When GaS in P63/mmc (β-GaS-type structure, in tension along [0001], other stresses relaxed) is calculated with r2SCAN+rVV10 (remark: the structure may change to another form before the highest stress), the distance between the Ga-Ga neighbours that the load stretches most (at 10% tensile strain) is 2.448 Å and the distance between the Ga-Ga neighbours that the load stretches most (at 12.5% tensile strain) is 2.446 Å.